With HSE06 ΔSCF on r2SCAN geometries, we obtain for H at an interstitial site neighboring interstitial O in ordered Hf₀.₅Zr₀.₅O₂ [Pc] (polar orthorhombic phase, Hf and Zr in alternate (001) planes, charge -3, atom: Zr with 1 H at 1.93 Å and 8 O at 2.06 to 2.76 Å, 1.9 Å from the defect) (remark: such values missed their lab check, which had only other elements) a change in zirconium 3d binding energy from its perfect-crystal value of -0.84 eV.
Calculations on Zr on Hf's site next to a vacancy of O in monoclinic HfO2 [P21/c] (charge 0, on the O site with 4 Hf at 2.14 to 2.25 Å, atom: Zr with 6 O at 2.05 to 2.25 Å, part of the defect) with HSE06 ΔSCF on r2SCAN geometries (remark: such values missed their lab check, which had only other elements) yield a Zr 3d XPS chemical shift vs. Zr on the Hf site (q = 0) of -1.10 eV.
Calculations on a Zr atom (bonded to 7 O at 1.97 to 2.67 Å; 2.6 Å from the defect's centre; 1.2 Å into the orthorhombic Hf0.5Zr0.5O2 from the interface) at interstitial H (charge +1; 0.4 Å into the orthorhombic Hf0.5Zr0.5O2 from the interface) in a stack of orthorhombic Hf0.5Zr0.5O2(100) on amorphous SiO2 with HSE06 ΔSCF (remark: atoms' shifts narrowly missed their lab check; one small model of the interface; the alloy is an ordered stand-in) yield a Zr 3d core-level shift relative to the same atom in the defect-free structure of 0.46 eV.
Calculations on a Zr atom (bonded to 7 O at 2.03 to 2.36 Å; 3.0 Å into the amorphous Hf0.5Zr0.5O2 from the SiO2/Hf0.5Zr0.5O2 interface nearest the channel's lower face) in a stack of (001) silicon with Hf₀.₅Zr₀.₅O₂ over an interlayer of SiO₂ with PBEsol ΔSCF on HSE06 geometries (remark: atoms' shifts narrowly missed their lab check; one small model of the interface; a final state kept from drawing electrons into an empty level) yield a ΔE_B(Zr 3d) referenced to the average line position inside the a-Hf₀.₅Zr₀.₅O₂ layer of 0.25 eV, a Zr 3d binding-energy shift in the initial-state approximation, referenced to the mean line inside the amorphous Hf₀.₅Zr₀.₅O₂ layer of 0.32 eV and a final-state screening component of the Zr 3d XPS shift from the mean line in the bulk-like region of the amorphous Hf₀.₅Zr₀.₅O₂ of -0.07 eV.
Calculations on a Zr-on-Si substitution neighboring a missing Si atom in alpha-quartz silicon dioxide (charge 0, atom: Zr with 6 O at 1.91 to 2.79 Å, part of the defect) with HSE06 ΔSCF on r2SCAN geometries (remark: such values missed their lab check, which had only other elements) yield a Zr 3d XPS chemical shift vs. Zr on the Si site (q = 0) of 0.52 eV.
With HSE06 ΔSCF, we obtain for a Zr atom (bonded to 5 O at 1.97 to 2.26 Å and 1 H at 1.97 Å; bonded to the added H; 0.9 Å into the amorphous ZrO2 from the interface) at interstitial H (charge -1; 0.1 Å into the amorphous Al2O3 from the interface) in a stack of amorphous ZrO2 on amorphous Al2O3 (remark: atoms' shifts narrowly missed their lab check; one small model of the interface) a Zr 3d binding energy shift relative to the average inside the defect-free amorphous ZrO₂ of -0.41 eV.
Calculations on interstitial F in monoclinic ZrO2 [P21/c] (charge -1, atom: Zr with 7 O at 2.07 to 2.36 Å and 1 F at 2.44 Å, 2.4 Å from the defect) with PBEsol ΔSCF on r2SCAN geometries (remark: such values missed their lab check, which had only other elements) yield a change in zirconium 3d binding energy from its perfect-crystal value of 0.09 eV.
With HSE06 ΔSCF, we obtain for a Zr atom (bonded to 7 O at 1.95 to 2.68 Å; 0.6 Å into the monoclinic ZrO2 from the interface) in a stack of monoclinic ZrO₂(001) slab supported on non-crystalline SiO₂ (remark: atoms' shifts narrowly missed their lab check; one small model of the interface) a Zr 3d core-electron binding energy (CEBE) minus its mean inside the monoclinic ZrO₂ of 0.18 eV.
Calculations on a Zr atom (bonded to 6 O at 2.04 to 2.45 Å and 1 Pt at 2.81 Å; 2.8 Å into the amorphous ZrO2 from the electrode's outer plane) in a stack of a-ZrO₂ with Pt(111) top and bottom electrodes with r2SCAN ΔSCF (remark: atoms' shifts narrowly missed their lab check; one small model of the interface; the shift's zero is unsure by a few tenths of an eV) yield an E_B − ⟨E_B⟩ for Zr 3d (average taken in amorphous ZrO₂, 3–5.5 Å from the metal) of -0.01 eV.
With LAK ΔSCF on r2SCAN geometries, we obtain for a Zr atom (bonded to 7 O at 2.02 to 2.43 Å; 3.3 Å into the amorphous ZrO2 from the electrode's outer plane) in a stack of TiN(001)/a-ZrO₂/TiN(001) stack with 5.2 extra O atoms per nm² (remark: atoms' shifts narrowly missed their lab check; one small model of the interface; a final state screened by an electron from the metal, up to 1 eV under the poorly screened one; the shift's zero is unsure by a few tenths of an eV) an E_B − ⟨E_B⟩ for Zr 3d (average taken in amorphous ZrO₂, 3–5.5 Å from the metal) of 0.10 eV.
Calculations on a Zr atom (bonded to 6 O at 2.02 to 2.16 Å; 3.4 Å from the defect's centre; 3.0 Å into the orthorhombic Hf0.5Zr0.5O2 from the electrode's outer plane that the polarization points towards) at Cl on O's site (1.5 Å into the orthorhombic Hf0.5Zr0.5O2 from the electrode's outer plane that the polarization points towards) in a stack of orthorhombic Hf₀.₅Zr₀.₅O₂ sandwiched between W(001) electrodes with 6.0 additional O atoms/nm² with LAK ΔSCF on r2SCAN geometries (remark: atoms' shifts narrowly missed their lab check; one small model of the interface; the stack has a lower, rebuilt form; includes a wider rearrangement of the stack; without the defect, a final state screened by an electron from the metal, up to 1 eV under the poorly screened one; a final state screened by an electron from the metal, up to 1 eV under the poorly screened one) yield a Zr 3d core-level shift relative to the same atom in the defect-free structure of 0.32 eV.
Calculations on a Zr atom (bonded to 7 O at 2.04 to 2.33 Å; 6.4 Å into the orthorhombic Hf0.5Zr0.5O2 from the interface) in a stack of interface model of orthorhombic Hf₀.₅Zr₀.₅O₂(100) on a-Al₂O₃ with r2SCAN ΔSCF on HSE06 geometries (remark: atoms' shifts narrowly missed their lab check; one small model of the interface; the alloy is an ordered stand-in) yield a Zr 3d photoelectron peak shift in binding energy, zeroed at the mean line within the orthorhombic Hf₀.₅Zr₀.₅O₂ film of 0.03 eV.